Ta3Tl (space group P4/mmm), at 1.5 GPa
functional: r²SCAN
lowest optical phonon at the zone centre (negative if imaginary): 109.2 cm⁻¹

PtLa₂O₂ (space group #139)
functional: r²SCAN
formation energy: -2.82 eV/atom

LaIBr₂ (space group #36)
functional: optB86b-vdW
hole mass (harmonic mean over directions): 0.726 m_e
energy of mixing from LaI3 and LaBr3 in the Cmcm structure: 9.598 meV/atom

C40 CrSi2 (space group P6222)
functional: PBEsol+DMFT
largest lasting moment of a d shell in the paramagnet: 0.066 μB
largest instantaneous moment of a d shell: 1.808 μB

InRhO₄ (space group #14)
functional: SevenNet-l3i5 (machine-learned potential)
shear modulus (Hill average): 50.84 GPa
Young's modulus (Hill average): 131.8 GPa
Poisson's ratio (Hill average): 0.296
longitudinal speed of sound in a polycrystal: 5.173 km/s
transverse speed of sound in a polycrystal: 2.784 km/s
elastic Debye temperature: 405.5 K

CrYF₆ (space group #225)
functional: GGA-PBEsol
remark: doubtful
hole mass (harmonic mean over directions): 7.761 m_e

C₅N₄ (space group #161)
functional: HSE06+D3
calculated smallest direct gap: 7.682 eV

1T-TaSe₂ (space group #164)
functional: rVV10
lowest optical phonon at the zone centre (negative if imaginary): 138.4 cm⁻¹

Mn₃Si (space group #223)
functional: HSE
remark: doubtful
lowest optical phonon at the zone centre (negative if imaginary): 59.06 cm⁻¹

ZnW₂O₄ (space group #227)
functional: r²SCAN
lattice constant a: 8.523 Å
density: 10.66 g/cm³
mean distance to the nearest neighbour: 1.936 Å
shortest distance from W to its first shell of neighbours: 2.121 Å
longest distance from W to its first shell of neighbours: 2.121 Å

ZrSSe (space group #11)
functional: r²SCAN+rVV10
lowest optical phonon at the zone centre (negative if imaginary): 68.21 cm⁻¹

CuAuCdSiTe4 (space group I-4)
functional: N12
volume: 28.9 Å³/atom

PdNb (space group #51)
functional: DFT-LDA
density of states within about 0.2 eV of the Fermi level: 0.897 states/eV per atom
mean Fermi velocity: 3.903 10⁵ m/s

CdZn2Se3 (space group P3m1), at 3 GPa
functional: HSE
calculated band gap: 1.93 eV

BeBa₃N₂O (space group #123)
functional: r²SCAN
density: 5.333 g/cm³
mean distance to the nearest neighbour: 2.187 Å
lattice constant a: 4.054 Å
lattice constant c: 8.809 Å
mean distance from the Ba site to its first shell of neighbours: 2.838 Å

β-cristobalite-type GeO₂ (space group #122), +1.2% uniaxial strain along [001]
functional: HSE
calculated band gap: 5.85 eV
measured: unstrained GeO2 (rutile, P42/mnm): band gap = 4.68 eV

TaFeF₆ (space group #225), +2% uniaxial strain along [001]
functional: GGA-PBEsol
lowest optical phonon at the zone centre (negative if imaginary): 38.92 cm⁻¹

GaCu₂Ge₃ (space group #115)
functional: MACE-MPA-0 (machine-learned potential)
lowest optical phonon at the zone centre (negative if imaginary): 35.22 cm⁻¹

Co₄NiTi (space group #216)
functional: r²SCAN
remark: doubtful
lowest optical phonon at the zone centre (negative if imaginary): 16.35 cm⁻¹

SnMgLi₂Se₄ (space group #10)
functional: GGA-PBEsol
remark: without LO-TO splitting
highest zone-center phonon frequency: 301 cm-1

Zr2Cu2GaAl (space group P-6m2)
functional: LAK
remark: doubtful: it includes the strain energy of another functional's geometry
formation energy: -0.42 eV/atom

CoMoEuP₂ (space group #119)
functional: MACE-MPA-0 (machine-learned potential)
elastic constant C44: 47.84 GPa
Poisson's ratio (Hill average): 0.195
longitudinal speed of sound in a polycrystal: 3.865 km/s
transverse speed of sound in a polycrystal: 2.380 km/s
elastic Debye temperature: 307.4 K

ordered Cd₀.₄Hg₀.₂Zn₀.₄Te (space group #160)
functional: Stillinger-Weber (force field)
lowest optical phonon at the zone centre (negative if imaginary): 25.78 cm⁻¹

SnZnRhRu (space group #216)
functional: GGA-PBEsol
density of states within about 0.2 eV of the Fermi level: 0.303 states/eV per atom
mean Fermi velocity: 7.427 10⁵ m/s
Poisson's ratio (Hill average): 0.301
longitudinal speed of sound in a polycrystal: 5.463 km/s
transverse speed of sound in a polycrystal: 2.915 km/s
elastic Debye temperature: 395.9 K